DFT results

When a free-standing (110) film of 8 cation layers cut from polar orthorhombic (Pca21) HfO2 (polar axis c, with 3 × (O replaced by 2 F) on each face per 36 Å² cell) is calculated with r²SCAN+rVV10 (remark: not checked against measurements; it may have no barrier to the lower form; only metastable), the mean cation–anion bond length in cation layer 1 (numbered from the surface, average of the two faces) is 2.045 angstrom, the mean cation–anion bond length in cation layer 2 (numbered from the surface, average of the two faces) is 2.131 angstrom, the mean cation–anion bond length in cation layer 3 (numbered from the surface, average of the two faces) is 2.130 angstrom and the mean cation–anion bond length in cation layer 4 (numbered from the surface, average of the two faces) is 2.123 angstrom.
We ran r²SCAN+rVV10 on a vacuum-separated Hf0.5Zr0.5O2 (011) slab containing 8 cation planes and constructed from the non-centrosymmetric orthorhombic structure (space group Pca2_1) (polar axis c, Hf and Zr in alternate planes, at -3% biaxial strain, with 1 × (OH⁻ added on the positive face and H⁺ added on the negative face) per 35 Å² cell) (remark: not checked against measurements) and found that its mean metal–ligand bond distance ⟨d⟩ in metal layer 1 numbered from the positive polar face is 2.069 angstrom, its mean metal–ligand bond distance ⟨d⟩ in metal layer 2 numbered from the positive polar face is 2.103 angstrom, its mean metal–ligand bond distance ⟨d⟩ in metal layer 3 numbered from the positive polar face is 2.124 angstrom, its mean metal–ligand bond distance ⟨d⟩ in metal layer 4 numbered from the positive polar face is 2.119 angstrom, its mean metal–ligand bond distance ⟨d⟩ in metal layer 5 numbered from the positive polar face is 2.121 angstrom and its mean metal–ligand bond distance ⟨d⟩ in metal layer 6 numbered from the positive polar face is 2.119 angstrom.